Q: What does rMS-RPBEl give for orthorhombic SiGe (Pmma, #51)?
A: The energy relative to the P4322 ordering is 0.459 meV atom⁻¹.